Calculated properties

Task: estimate the HSE06 ΔSCF on r2SCAN+rVV10 geometries result for an O atom (in C2H6GaO3; bonded to 2 O) of the adsorbed product of the step O-GaMe2* + O3 → O-GaMe(OOOMe)* (earlier: GaMe3 binds at O-H and loses Me as CH4) on OH-terminated α-cristobalite SiO2(101) bearing 4.9 single Si–OH groups per square nanometer (surface coverage 0.61 nm⁻²) (remark: its lab check passed, but had no case like this; the product may have lower forms; less sure, as electrons probably drifted into a level that the hole pulls down).
Answer: EB(O 1s) (adsorbate-free surface E_vac = 0, calibrated to one experimental line) 540.20 eV and ΔEB(O 1s) relative to the substrate line 2.25 eV

Task: estimate the PBEsol ΔSCF on r2SCAN+rVV10 geometries result for a surface O atom (bonded to H and 2 Zn; accepting an H bond from O; 0.2 Å above the adsorbate-free surface's top heavy atom) beside the adsorbed product of the step O-H* + SnMe(NMe2)3 → O-SnMe(NMe2)2* + HNMe2 on hydroxylated wurtzite ZnO(0001), with 5.6 bridging OH per nm² (coverage 0.92 per nm²) (remark: its lab check passed, but had no case like this; the slab has an unscreened polarization field; the slab's own field lowers the top's lines by roughly 0.2 eV against the substrate's; the product may have lower forms).
Answer: EB(O 1s) (adsorbate-free surface E_vac = 0, calibrated to one experimental line) 534.60 eV and ΔEB(O 1s) relative to the substrate line 1.08 eV